Computed values

Task: estimate the mBEEF result for a substitutional nitrogen impurity at the oxygen site (site 3 of 5) in α-MoNiO4 in No. 12 (6.25% N).
Answer: net spin moment of the cell 7 μB and largest spin moment on one atom 1.645 μB

Q: What does r2SCAN+rVV10 give for a neutral iodine-site vacancy (5-fold site) in orthorhombic MgLi2I4 in No. 65 (42-atom cell)?
A: The net spin moment of the cell is 1 μB and the largest spin moment on one atom is 0.088 μB.